Simulation summary

When Fr3FeH6 (Fm-3m, #225) is calculated with r²SCAN, the nearest-neighbour Fe–H distance is 1.62 Å and the nearest-neighbour Fr–H distance is 2.98 Å.
When Mg2Pt2Ga (C2/c, #15) is calculated with r²SCAN, the nearest-neighbour Pt–Ga distance is 2.45 Å and the nearest-neighbour Mg–Pt distance is 2.76 Å.
When Na3Bi2ScTe6 (C2/m) is calculated with r²SCAN+rVV10, the nearest-neighbour Sc–Te distance is 2.96 Å, the nearest-neighbour Bi–Te distance is 3.12 Å and the nearest-neighbour Na–Te distance is 3.18 Å.
We ran r²SCAN on BaZnIn2Sn (Imm2, #44) and found that its nearest-neighbour Zn–In distance is 2.66 Å, its nearest-neighbour Zn–Sn distance is 2.81 Å and its nearest-neighbour Ba–In distance is 3.67 Å.
When SrAgAl (P21/c, #14) is calculated with r²SCAN, the nearest-neighbour Ag–Al distance is 2.60 Å and the nearest-neighbour Sr–Ag distance is 3.15 Å.
We ran r²SCAN+U on SrMnF5 (C2/c, #15) and found that its nearest-neighbour Mn–F distance is 1.83 Å and its nearest-neighbour Sr–F distance is 2.42 Å.
We ran r²SCAN+rVV10 on C8H6O5Zn (Pca21, #29) and found that its nearest-neighbour H–O distance is 0.98 Å, its nearest-neighbour H–C distance is 1.08 Å, its nearest-neighbour C–O distance is 1.27 Å, its distance between nearest carbon atoms is 1.39 Å and its nearest-neighbour Zn–O distance is 1.95 Å.
When La6Au5In (Immm) is calculated with r²SCAN, the nearest-neighbour La–Au distance is 3.15 Å and the nearest-neighbour La–In distance is 3.35 Å.
When Ag3ZrCl7 (Cm) is calculated with r²SCAN+rVV10, the nearest-neighbour Zr–Cl distance is 2.36 Å and the nearest-neighbour Ag–Cl distance is 2.48 Å.
We ran r²SCAN+rVV10 on KCuPu2Cl8 (P-1, #2) and found that its nearest-neighbour Cu–Cl distance is 2.11 Å, its nearest-neighbour Pu–Cl distance is 2.77 Å and its nearest-neighbour K–Cl distance is 2.97 Å.
When Fe5Ir (P4/mmm, #123) is calculated with r²SCAN, the distance between nearest iron atoms is 2.49 Å and the nearest-neighbour Fe–Ir distance is 2.58 Å.
When PdCu5Al2 (Pbam) is calculated with r²SCAN, the distance between nearest copper atoms is 2.53 Å, the nearest-neighbour Cu–Al distance is 2.56 Å and the nearest-neighbour Pd–Al distance is 2.57 Å.
We ran r²SCAN on Ti4Co3 (R-3, #148) and found that its nearest-neighbour Ti–Co distance is 2.57 Å and its distance between nearest titanium atoms is 2.62 Å.
When Ba2CuF6 (Cmce) is calculated with r²SCAN, the nearest-neighbour Cu–F distance is 1.88 Å and the nearest-neighbour Ba–F distance is 2.60 Å.
When Cu4Zn3 (I4/mmm) is calculated with r²SCAN, the distance between nearest copper atoms is 2.49 Å and the nearest-neighbour Cu–Zn distance is 2.51 Å.
When Cs4Sb2Se5 (Cm, #8) is calculated with r²SCAN+rVV10, the nearest-neighbour Sb–Se distance is 2.53 Å and the nearest-neighbour Cs–Se distance is 3.52 Å.
When MgZr2C (R-3m, #166) is calculated with r²SCAN, the nearest-neighbour Zr–C distance is 2.29 Å and the nearest-neighbour Mg–Zr distance is 3.30 Å.
We ran r²SCAN on Ba4La2Ti3Nb2O18 (R-3m, #166) and found that its nearest-neighbour Nb–O distance is 1.87 Å, its nearest-neighbour Ti–O distance is 1.93 Å, its nearest-neighbour La–O distance is 2.56 Å and its nearest-neighbour Ba–O distance is 2.77 Å.
We ran r²SCAN on Rb2Pb2Ge2O7 (P-3m1, #164) and found that its nearest-neighbour Ge–O distance is 1.75 Å, its nearest-neighbour Pb–O distance is 2.20 Å and its nearest-neighbour Rb–O distance is 2.99 Å.
We ran r²SCAN+U on CuMn4O8 (C2/m, #12) and found that its nearest-neighbour Mn–O distance is 1.87 Å and its nearest-neighbour Cu–O distance is 1.97 Å.
When PdAgGa4 (Fddd, #70) is calculated with r²SCAN, the nearest-neighbour Pd–Ga distance is 2.59 Å and the nearest-neighbour Ag–Ga distance is 2.64 Å.
When Mg2Ni4ZnGe3 (P-4m2, #115) is calculated with r²SCAN, the nearest-neighbour Ni–Ge distance is 2.27 Å, the nearest-neighbour Ni–Zn distance is 2.42 Å and the nearest-neighbour Mg–Ni distance is 2.82 Å.
We ran r²SCAN on MnCuZn6 (P4/mmm) and found that its nearest-neighbour Cu–Zn distance is 2.60 Å, its distance between nearest zinc atoms is 2.60 Å and its nearest-neighbour Mn–Zn distance is 2.66 Å.
When LaYIr2B2N2 (P4mm, #99) is calculated with r²SCAN, the nearest-neighbour B–N distance is 1.49 Å, the nearest-neighbour Ir–B distance is 2.19 Å, the nearest-neighbour Y–N distance is 2.35 Å and the nearest-neighbour La–N distance is 2.41 Å.
When NaCa2TiCl8 (P2/m) is calculated with r²SCAN+U+rVV10, the nearest-neighbour Ti–Cl distance is 2.42 Å, the nearest-neighbour Na–Cl distance is 2.65 Å and the nearest-neighbour Ca–Cl distance is 2.66 Å.
When Hf2NiPd (C2/m) is calculated with r²SCAN, the nearest-neighbour Hf–Ni distance is 2.60 Å and the nearest-neighbour Ni–Pd distance is 2.73 Å.
When KCuCrSe2S (P21/m, #11) is calculated with r²SCAN, the nearest-neighbour Cu–Se distance is 2.36 Å, the nearest-neighbour Cr–S distance is 2.38 Å and the nearest-neighbour K–S distance is 3.16 Å.
We ran r²SCAN on CuMnGaSe3 (Cm, #8) and found that its nearest-neighbour Ga–Se distance is 2.38 Å, its nearest-neighbour Cu–Se distance is 2.39 Å and its nearest-neighbour Mn–Se distance is 2.51 Å.
We ran r²SCAN on orthorhombic perovskite CaHfO3 and found that its nearest-neighbour Hf–O distance is 2.08 Å and its nearest-neighbour Ca–O distance is 2.33 Å.
When Tl2ZnSnTe4 (I-42m, #121) is calculated with r²SCAN+rVV10, the nearest-neighbour Zn–Te distance is 2.70 Å, the nearest-neighbour Sn–Te distance is 2.78 Å and the distance between nearest thallium atoms is 3.49 Å.
When Cs2LiScBr6 (R-3m, #166) is calculated with r²SCAN+rVV10, the nearest-neighbour Sc–Br distance is 2.63 Å, the nearest-neighbour Li–Br distance is 2.69 Å and the nearest-neighbour Cs–Br distance is 3.79 Å.
When epsilon-NbN (P63/mmc) is calculated with r²SCAN, the nearest-neighbour Nb–N distance is 2.21 Å.